First-principles data

CuGaTeS (space group Cc) was studied in r²SCAN, where its lattice thermal conductivity along the most conductive direction at 300 K (BTE, r2SCAN) equals 8.98 W/(m K).

Within r²SCAN, a Ga<sub>8</sub>Ge(131) slab (space group Fmmm) is found to have a vacuum work function of 4.3 eV.